[r2SCAN ΔSCF on r2SCAN+rVV10 geometries] O-terminated TiN(111) (1 ML of O on the sites of the next N layer, with H on one third of the O atoms), Al atom (in C5H14AlO; bonded to O and 2 C, and to O of the surface) of reacted AlMe2(OiPr) (turned into C5H14AlO (with H from the slab, on O)), at a coverage of 1.08/nm² (remark: not checked against measurements; an idealized termination; other products may be lower): initial-state part of the Al 2p3/2 shift (relative to Al bonded to O and 2 C in gaseous AlMe2(OiPr), after adding the adsorbate-free surface's work function) = -0.20 eV